[r2SCAN] ordered Al₀.₇₅In₀.₂₅N in #8: formation energy per atom = -1.21 eV per atom
[PBE] SnGe₄Si₇ in #1, As substituting for Ge (AsGe) (site 1 of 4), 1 in 8 (remark: doubtful): substitution energy E_sub = 0.13 eV
[PBE] SnGe₂S₂O₄ in #1: electron effective mass m* = 0.36 mₑ
[HSE06] Li2HOI in Pnma, (001) surface, 9.9 Å film: computed min. direct gap = 4.736 eV
[rev-vdW-DF2] (0001)-oriented C40 tantalum digermanide surface, 11.2 Å film (remark: doubtful: it includes the strain energy of another functional's geometry): surface formation energy = 1.97 J/m^2
[vdW-DF-cx] MnIrBr₆ in #15: mean atomic volume = 26.3 Å3/atom
[PBEsol] (10-10)-oriented Sc₂InN₃ surface in #164, 5.6 Å film: EA = 3.47 eV
[PBE] LiAl, (110) film, about 11 Å thick, with Cd for the outermost Li: E_vac − EF = 3.77 eV